| formula | symmetry | functional | remark | ω_max(Γ) [cm-1] |
|---|---|---|---|---|
| cubic Cs₂HgGeCl₆ | Fm-3m, No. 225 | PET-MAD-S 1.6 (machine-learned potential) | without LO-TO splitting | 236 |
| orthorhombic NbMo₂Si₆ | C222, No. 21 | PET-OMat-S (machine-learned potential) | without LO-TO splitting | 415 |